DFT results

| compound | case | theory | remark | result |
|---|---|---|---|---|
| an O vacancy holding one H in amorphous In-Hf oxide (In:Hf = 5:1) | mean over sites | DFT-r2SCAN | a learned potential made the glass; not checked against measurements; leaves out levels buried in the valence band, so may be too shallow; some of its traps are shallow in r2SCAN, and may ionise in a larger cell | position of the filled Kohn-Sham defect state relative to the CBM, q = -1 -0.22 eV |
| V_O defect in amorphous In-Mg oxide, In/Mg = 5/1 | averaged over sites | HSE06 (relaxed in HSE06) | a learned potential made the glass; probably too shallow; leaves out levels buried in the valence band, so may be too shallow; some of its traps are shallow in r2SCAN, and may ionise in a larger cell | position of the filled Kohn-Sham defect state relative to the CBM, q = 0 -0.84 eV |